Simulation summary

RPBE//rev-vdW-DF2 run on reaction tmm* + O* → CH2C(CH)CH2* + OH* on Ru(10-11), tmm: trimethylenemethane finished: ΔE‡ from the separately adsorbed reactants = 1.46 eV